Simulation summary

Formula, Case, Method, Remark, Result
clean TiN(100) surface, "MoCl5 adsorbed on a full inhibitor layer of butyltrihydroxysilane (bound by Si(nBu)(OH)3 → SiC4H11O3* + ½ H2; 5.6 per nm²), less one molecule per cell,, 1.78 nm² periodic slab, gas held at 10 Pa", transition-state theory on r2SCAN+rVV10, "not checked against measurements; the adsorbed precursor is ionized, so this holds only at about one per cell; with estimated vibrations", "log10(θ) at adsorption-desorption equilibrium for the intact molecule, 400 °C, reactions ignored -2.1"
amorphous HfO2 with 6.7 OH per nm², "(cyclopentadienyl)tris(dimethylamido)hafnium adsorbed on a full inhibitor layer of pivalic acid (bound by tBuCOOH + OH* → C5H9O2* + H2O; 3.3 per nm²), less one molecule per cell,, 1.19 nm² cell, gas at 10 Pa", transition-state theory on rev-vdW-DF2//r2SCAN+rVV10, not checked against measurements; one patch of a glass that a learned potential made; with estimated vibrations, "log10(θ) at adsorption-desorption equilibrium for the intact molecule, 250 °C, reactions ignored -7.6"
Si(110):H with one Si–H bond per top-layer atom, "SiCl4 adsorbed, 1.25 nm² periodic slab, gas held at 10 Pa", transition-state theory on rev-vdW-DF2//r2SCAN+rVV10, not checked against measurements, "log10(θ) at adsorption-desorption equilibrium for the intact molecule, 250 °C, reactions ignored -9.5"
bare tungsten(110), "bis(cyclopentadienyl)dimethylhafnium adsorbed on a full inhibitor layer of trimethoxy(propyl)silane (bound by Si(nPr)(OMe)3 → SiC5H13O2* + CH2O* + ½ H2; 2.0 per nm²), less one molecule per cell,, 1.48 nm² periodic slab, gas held at 10 Pa", transition-state theory on rev-vdW-DF2//r2SCAN+rVV10, not checked against measurements; the reference layer relaxed to a lower form; with estimated vibrations, "log10(θ) at adsorption-desorption equilibrium for the intact molecule, 250 °C, reactions ignored -0.3"
amorphous Si3N4 with 4.3 NH2 and 4.3 NH per nm², "bis(ethylcyclopentadienyl)ruthenium adsorbed on a full inhibitor layer of acetylacetone (enol) (bound by Hacac + NH2* → C5H7O2* + NH3; 3.4 per nm²), less one molecule per cell,, 1.16 nm² cell, gas at 10 Pa", transition-state theory on optB88-vdW//r2SCAN+rVV10, not checked against measurements; one patch of a glass that a learned potential made; the slab has a lower form; with estimated vibrations, "log10(θ) at adsorption-desorption equilibrium for the intact molecule, 250 °C, reactions ignored -4.7"
bare ruthenium(0001), "HfCl4 adsorbed on a full inhibitor layer of 3-hexyne (bound by hexyne → C6H9* + ½ H2; 3.2 per nm²), 1.57 nm² periodic slab, gas held at 10 Pa", transition-state theory on optB88-vdW//r2SCAN+rVV10, not checked against measurements; with estimated vibrations, "log10(θ) at adsorption-desorption equilibrium for the intact molecule, 250 °C, reactions ignored -7.9"
bare molybdenum(110), "Mo(CO)6 adsorbed on a full inhibitor layer of benzotriazole (bound by benzotriazole → C6H5N3*; 2.0 per nm²), less one molecule per cell,, 1.54 nm² periodic slab, gas held at 10 Pa", transition-state theory on r2SCAN+rVV10, not checked against measurements; the adsorbed molecule has taken so much charge that it has all but reacted; with estimated vibrations, "log10(θ) at adsorption-desorption equilibrium for the intact molecule, 250 °C, reactions ignored 0.0"
amorphous SiO₂ with 4.1 OH/nm², "MoCl5 adsorbed on a full inhibitor layer of (3-aminopropyl)triethoxysilane (bound by APTES + H* → SiC7H18NO2* + C2H6O; 1.4 per nm²), 1.45 nm² periodic slab, gas held at 10 Pa", transition-state theory on r2SCAN+rVV10, not checked against measurements; one patch of a glass that a learned potential made; the slab has a lower form; with estimated vibrations, "log10(θ) at adsorption-desorption equilibrium for the intact molecule, 400 °C, reactions ignored -8.6"